Simulation summary

Si vacancy with added 4 H near the interface of SiO2 on Si(001) (model 2), 2.7 Å into the Si from interface 1 by HSE06 (remark: one site in one model; includes a wider rearrangement of the stack; not checked against measurements) -> binding energy (positive if bound) relative to 4 separate atoms of interstitial H 7.0 Å into the Si (Fermi level at the VBM of Si) 5.03 eV, binding energy (positive if bound) relative to 4 separate atoms of interstitial H 7.0 Å into the Si (Fermi level at mid-gap of Si) 7.36 eV, binding energy (positive if bound) relative to 4 separate atoms of interstitial H 7.0 Å into the Si (Fermi level at the CBM of Si) 6.23 eV